Dy3Ni6Ga2 (Im-3m) by DFT-r2SCAN -> highest mode slope 3.9 cm-1/GPa, highest mode Gruneisen parameter 1.65, least Gruneisen parameter of modes from 50 cm-1 0.7, bulk modulus 112 GPa